Calculated properties

We ran PBE+D3 on a free-standing 2D crystal of Sb4Ga2Se6Te3 (+2% in-plane biaxial strain) (remark: doubtful) and found that its ionization potential (IP) is 4.7 eV. We ran LAK on a sheet of In6TeS2Se3 (+2.4% biaxial strain in its plane) (remark: doubtful) and found that its ionization potential (IP) is 6.0 eV. When a free-standing 2D crystal of tin monosulfide (uniaxially strained by +3.2% along a shortest lattice vector, transverse dimensions unchanged) is calculated with DFT (PBEsol) (remark: doubtful: the k-points may have missed a band edge, or a crossing of bands), the ionization potential (IP) is 4.7 eV. When a sheet of Bi2S3 is calculated with HSE06@PBE, the ionization potential (IP) is 6.9 eV. We ran DFT (PBEsol) on a free-standing 2D crystal of PtHfS2Se2 (remark: doubtful) and found that its ionization potential (IP) is 5.3 eV. We ran DFT (LDA) on a free-standing 2D crystal of zirconium nitride chloride (in-plane uniaxial ε = +1.5%, ⊥ shortest lattice translation) and found that its ionization potential (IP) is 7.0 eV. When a free-standing 2D crystal of BiSbGa2Te6 (+1.5% in-plane biaxial strain) is calculated with HSE06@PBE (remark: doubtful), the ionization potential (IP) is 5.3 eV. When a free-standing 2D crystal of Re2WS6 is calculated with DFT (PBE), the ionization potential (IP) is 4.7 eV.